melt-quenched amorphous InGaZnO₄ (quench rate 3 K/ps), Zn atom (bonded to 4 O; 3.89 Å from the defect) at an O vacancy holding one H (charge -1; as H on metal; the missing O was bonded to 2 In and 2 Zn; nearest metals In at 1.7 Å, Zn at 1.9 Å, In at 2.1 Å, Zn at 2.4 Å and Ga at 3.4 Å); r2SCAN meta-GGA (remark: not checked against measurements; a learned potential made the glass; it may ionize in a larger cell; metals trap two of the electrons, and in HSE06 such forms are almost never as stable as charge +1; without the cell's charged background, about 0.2 eV higher per unit of positive charge; with the core hole its sign may differ); Zn 1s binding energy shift in the initial-state approximation, relative to the Zn mean in the pristine film -0.20 eV; initial-state contribution to the Zn 1s binding energy shift, referenced to the same atom with no defect present -0.46 eV
fluorinated monoclinic HfO2(-111), with 18.3 F per nm², etch step HBr(g) → Br (on 1 Hf) + H (on 1 O), with the surface's Hf-F and Hf-F formed, and O-Hf and Hf-F parted (HBr splitting its H-Br bond, starting over Hf and O), 1.31 nm² cell; HSE06-D3(BJ)//r2SCAN+rVV10 (remark: not checked against measurements; a higher saddle may lie on the way; the saddle covers only a later part of the step; the saddle covers only part of the step; the surface is metastable, as it has a lower form); reverse activation energy 0.09 eV
perovskite BaTiO3 with 4 Y for Ba and 4 Al for Ti in 8 formula units, one quasi-random cell, stress-free; DFT (PBEsol) (remark: not checked against measurements); E − 0.5 E(perovskite BaTiO₃) − 0.5 E(perovskite YAlO₃) 416.3 meV per formula unit
YAl3N4 (Cm), vanadium (V, which isn't a vacancy) on Al's site, an ordered alloy, on the 2a site with 4 N neighbours at a mean 1.95 Å; r2SCAN meta-GGA; Bader charge of the V atom in charge state +2 1.99 e; Bader charge of the V atom in charge state +1 1.85 e; Bader charge of the V atom in charge state 0 1.65 e; Bader charge of the V atom in charge state -1 1.34 e
the reaction SiH3N(CH3)2* → N(CH3)2* + SiH3* on Co/Si-terminated CoSi(100) precovered with 4.3 PF3 per nm², 1.17 nm² cell; optB88-vdW//rev-vdW-DF2 (remark: the same calculation in rev-vdW-DF2 missed its lab check on clean surfaces' barriers; only an estimate, as no saddle converged); apparent activation energy relative to the gas-phase reactant 0.91 eV; TS energy shift, covered minus clean surface, gas-referenced 1.85 eV
aqueous cleavage of the Si-O bond of Si(OH)3-OC2H5 (a cluster model of deposited SiO2) by water, associative reaction in pure water with 3 more waters included explicitly; r2SCAN-D4/SMD//B3LYP-D4 (remark: this method missed its lab check; the change with temperature is unreliable); log10 of the Eyring rate constant per bond (s⁻¹) in pure water at 80 °C -0.7; log10 of the Eyring rate constant per bond (s⁻¹) in pure water at 160 °C 0.0
gas-phase reaction CrO₂Cl₂ + HI → CrO₂ClI + HCl; r2SCAN-D4//ωB97X-D3(BJ) (remark: the same calculation in ωB97M-V missed its lab check on activation energies); activation enthalpy at 298 K relative to the separated reactants on the singlet surface 62.1 kJ/mol
a regular Si-O bond near the interface of nitrided SiO2 on Si(001), 0.9 Å into the amorphous SiO2 from interface 1, total charge 0, reaction: among the atoms of Si-O + H2O, a step that breaks O-H and forms Si-O and O-H; r2SCAN+rVV10 (remark: one path at one site in one model; the reactants have a lower arrangement; not checked against measurements); reaction energy (negative = exothermic) 1.46 eV
Te on Si's site near the interface of pseudomorphic Si0.75Ge0.25 on Si(001), 2.1 Å from the interface 1 plane, in Si₀.₇₅Ge₀.₂₅, coordinated to 4 Si; HISS (remark: one site in one model; shallow levels aren't counted; includes a wider rearrangement of the stack); thermodynamically stable charge state for E_F at the Si₀.₇₅Ge₀.₂₅ valence band maximum 2 e; stable charge q at the Si₀.₇₅Ge₀.₂₅ conduction-band edge Fermi level position 0.00 e
amorphous Al₂O₃ with F (rearranged, 5.4 HF adsorbed per nm²), removal of one surface atom as AlF3(g), cell area 1.11 nm²; RPBE//r2SCAN+rVV10 (remark: not checked against measurements; a rebuilt layer, which a real surface needn't reach; an upper bound; one patch of a glass that a learned potential made); removal energy at the easiest site found, with any ligands taken from the surface 2.42 eV
Cl substituting for Si at the Σ9 (221)[1-10] symmetric tilt grain boundary in fluorite CoSi₂, 1 solute atom per 1.27 nm²; DFT (PBEsol) (remark: not checked against measurements); minimum segregation energy over all sites, relative to a substitutional site in bulk CoSi₂ (negative if bound) -0.82 eV
gallium nitride (GaN) (P6₃mc), knocked-on gallium atom, wurtzite phase, PKA bonded to 4 N, 192 atoms, T = 0 K, launched ~3° off [10-10] and 59° off the vector to a bonded neighbor, aimed to miss the N atom 3.7 Å ahead by 0.6 Å; r2SCAN molecular dynamics (remark: not checked against measurements); displacement threshold T_d for residual damage of any type 49.1 eV; threshold displacement energy for Frenkel pair formation (not necessarily involving the struck atom) 49.1 eV
the reaction CHCHCC* → C2H2* + C2* on Al/Cu-terminated η2-CuAl(001) (axes b < c < a); harmonic transition-state theory on rev-vdW-DF2 (remark: this method missed its lab check on barriers); log₁₀ of the forward rate constant k_f (s⁻¹) at 200 °C 1.7; log₁₀ of the forward rate constant k_f (s⁻¹) at 300 °C 3.5; log₁₀ of the forward rate constant k_f (s⁻¹) at 400 °C 4.9; log₁₀(k_−1/s⁻¹), reverse step, per site with θ = 1 for each reacting adsorbate, T = 300 °C 6.8
Ru(EtCp)2 adsorbed on hydroxylated hexagonal La2O3(0001), with 10.0 OH per nm², coverage 0.83 per nm², intact; r2SCAN+rVV10 (remark: not checked against measurements; one of several forms of this termination; the surface is metastable, as it has a lower form); ΔE_ads (negative means binding) -1.03 eV
Ge(100)-(2×1), with one H on each dimer atom, etch step (*Ge)2(*GeH)Ge• + CF4(g) → (*Ge)2(*GeH)GeF + CF3(g) (the dangling bond taking F from CF4), 1.28 nm² cell; r2SCAN+rVV10; equilibrium length of the product's new Ge-F bond 1.77 Å
amorphous indium zinc oxide with an atomic In:Zn ratio of 5:1, O atom (bonded to 4 In; 2.55 Å from the defect) at an O vacancy holding two H (charge 0; as two H on metals; the missing O was bonded to 2 In and 1 Zn; nearest metals Zn at 1.9 Å, In at 2.2 Å, In at 2.4 Å, Zn at 3.2 Å and In at 3.4 Å); r2SCAN meta-GGA (remark: not checked against measurements; a learned potential made the glass; the structure isn't a minimum in HSE06; with the core hole its sign may differ); O 1s binding energy shift in the initial-state approximation, relative to the O mean in the pristine film -0.12 eV; initial-state contribution to the O 1s binding energy shift, referenced to the same atom with no defect present -0.42 eV
amorphous indium gallium oxide with an atomic In:Ga ratio of 3:1, nearest metal to an H on metal at interstitial H (charge -1); HSE06 on r2SCAN geometries (remark: such values missed their lab check; a learned potential made the glass; some sites include a lasting rearrangement of the glass; most sites probably have a lower form); average magnitude of C_Q(⁷¹Ga) over 8 such Ga sites 20.5 MHz; lowest gallium-71 quadrupolar coupling magnitude C_Q across 8 sites where the atom is gallium 10.6 MHz; upper end of the range of unsigned ⁷¹Ga quadrupole couplings C_Q at 8 such gallium sites 30.9 MHz; 1σ width of the distribution of ⁷¹Ga quadrupolar coupling magnitudes C_Q over 8 sites where that atom is gallium 6.6 MHz; ⁷¹Ga mean absolute C_Q over 4 sites bonded to 3 O and 1 H 23.4 MHz; ⁷¹Ga mean absolute C_Q over 4 sites bonded to 4 O and 1 H 17.6 MHz
rupture of the Si–N linkage upon OH⁻ attack on Si(NH₂)₃–NH₂ (a molecular model of silicon nitride) in aqueous media, 4 extra explicit H2O, [etchant] = 1 M, associative pathway; B3LYP-D4/C-PCM (remark: this method missed its lab check; ωB97M-V's Si-N barriers are far below those from measured etch rates); free-energy increase ΔG at 25 °C between the two states identified by ωB97M-V as setting the barrier 68.7 kJ/mol
amorphous indium gallium oxide with an atomic In:Ga ratio of 1:5, O atom (bonded to 1 In and 2 Ga; 3.55 Å from the defect) at interstitial H (charge +1; as a hydroxyl; nearest metals Ga at 2.5 Å, In at 2.6 Å, Ga at 2.6 Å, Ga at 2.7 Å and In at 2.8 Å); r2SCAN meta-GGA (remark: such values missed their lab check; a learned potential made the glass); ¹⁷O NMR quadrupolar coupling parameter C_Q 4.99 MHz; EFG tensor asymmetry 0.59
Ge migration in bulk Cu; DFT (PBEsol) (remark: the same calculation in r2SCAN missed its lab check); activation energy for diffusion (including any defect formation energy) 1.87 eV
non-crystalline In–Ga–Zn oxide with [In]:[Ga]:[Zn] = 2:3:1, H atom (neighbours Ga at 1.51 Å (which has 3 O); nearest O at 2.34 and 2.48 Å) at an O vacancy holding one H (charge -1; as H on metal; the missing O was bonded to 2 In and 2 Ga; nearest metals In at 1.6 Å, In at 2.1 Å, Ga at 2.2 Å, Ga at 2.3 Å and Zn at 3.4 Å); HSE06 on r2SCAN geometries (remark: such values missed their lab check, which had only other elements; a learned potential made the glass; metals trap two of the electrons, and in HSE06 such forms are almost never as stable as charge +1); ²H C_Q 0.088 MHz; EFG tensor asymmetry 0.03
gas-phase dissociation PH2(hmds) → PH(hmds) + H, hmds: bis(trimethylsilyl)amido; ωB97M-V//ωB97X-D3(BJ) (remark: not checked against measurements); bond strength (BDE, 0 K) 3.18 eV
Ag(111) slab, initially bare, with F surface coverage of 13.9 atoms per square nanometre, removal of one surface atom as Ag(g), cell area 0.86 nm²; rev-vdW-DF2//r2SCAN+rVV10 (remark: not checked against measurements; a rebuilt layer, which a real surface needn't reach; an upper bound); removal energy at the easiest site found, with any ligands taken from the surface 2.98 eV
4H-silicon carbide, vanadium replacing Si paired with P replacing Si, 4H polytype, charge 0, spin 1, on the quasi-cubic site of Si and the quasi-cubic site of Si, about C1 symmetry, nucleus: Si with 4 C at 1.85 to 1.90 Å, 3.09 Å from the atom with the most spin; r2SCAN on HSE06 geometries; site spin magnetisation (Voronoi-cell integration) 0.011 electrons
amorphous LaAlO3, reaction La-O + HBr → La-Br + H-O of one molecule with one La-O bond, at one 2.43 Å bond picked as typical, with the attacked La bonded to 8 O, and the leaving O to 4 La at angles of 103°, 105° and 110° to the bond, in the product; r2SCAN+rVV10 (remark: a learned potential made the glass; other bonds change too; the molecule falls apart with no barrier; the attacked bond doesn't fully break); partial charge of the attacked lanthanum from Bader analysis 2.09 e; net atomic charge of the leaving O from Bader analysis -1.36 e; Bader charge on the Br atom of the molecule -0.66 e; Bader charge of the transferred hydrogen 0.58 e
wurtzite AlN (P63mc), Ge on Al's site next to Ge on Al's site, charge -1, spin 1/2, about Cs symmetry, nucleus: Ge with 3 N at 2.02 to 2.04 Å, part of the defect, 2.81 Å from the atom with the most spin; HSE06 hybrid DFT (remark: this charge is never the stable one); e²qQ/h of ⁷³Ge 46.6 MHz; asymmetry parameter of the electric-field-gradient (EFG) tensor 0.48; site spin magnetisation (Voronoi-cell integration) 0.094 electrons; l = 0 projected spin population in the atom's PAW sphere 0.026 electrons; p contribution to the site's PAW-sphere spin magnetisation 0.013 electrons; atomic d spin population ρ_d (PAW sphere) 0.008 electrons
hydroxylated m-ZrO₂(-111) (4.5 μ-OH per nm²), band of the O-H stretch of hydrogen-bonded OH bonded to two Zr (one mode per cell) at the reacting site after the step O-H* + HfCl4 → O-HfCl3* + HCl, simulation cell of 1.3 nm²; DFT (PBEsol) (remark: not checked against measurements; the product may have lower forms); I_IR per cell (E ⊥ surface) 53 km/mol
transition state of the gas-phase oxidative addition TaHCp2 + Si2H6 → TaH(SiH3)2Cp2, S = 0 pathway; ωB97X-D3(BJ) (remark: spin-contaminated); magnitude of the imaginary wavenumber 117 1/cm; net charge of the first reactant fragment from Hirshfeld population analysis 0.07 e; magnitude of the net spin population on the first reactant's atoms 0.05
BiSbTe₃ (P2/m), Re replacing Bi, ordered alloy; r2SCAN+rVV10 with HSE06 band edges (remark: an unsure finite-size correction; spin-orbit coupling matters here, and is left out; less sure for a partly filled d or f shell; a charge may not be stable; this method missed its lab check); (0/+) CTL above the VBM 0.44 eV; (0/+) CTL below the CBM 0.17 eV; (−/0) CTL above the VBM 0.58 eV; (−/0) CTL below the CBM 0.03 eV
ordered Mg₀.₅Zn₀.₅O (Pmc2₁), Bi replacing Mg, alloy with ordered site occupancies, growth conditions best suited to forming the defect, μ_Bi − μ_Bi(elemental) = 0 eV, μ_Mg − μ_Mg(elemental) = -3.81 eV; r2SCAN with HSE06 band edges (remark: the host itself is unstable; the chemical potentials are unsure; not checked against measurements); formation energy E_f of the defect with charge +1 for a Fermi level at the top of the valence band -1.62 eV; formation energy (E_F = E_g/2) 0.31 eV
gaseous Fe(CO), name: carbonyliron; binary-encounter-Bethe (BEB) theory on G0W0 levels//ωB97X-D3(BJ) (remark: not checked against measurements; a ground state's spin is unsure); total electron impact ionisation cross-section at 8 eV 0.371 Å²; total electron impact ionisation cross-section at 10 eV 0.974 Å²; total electron impact ionisation cross-section at 12 eV 1.58 Å²; total electron impact ionisation cross-section at 15 eV 2.38 Å²; total electron impact ionisation cross-section at 20 eV 3.71 Å²; total electron impact ionisation cross-section at 30 eV 5.64 Å²
Al (Fm-3m), randomly placed Ar atoms on Al sites, 5.8 per 100 lattice sites; r2SCAN on PBEsol geometries (remark: the lattice partly rebuilt itself on relaxing; a cell changed shape, which a film might not allow); g(E_F), electronic density of states per atom at the Fermi level 0.38 states/(eV atom)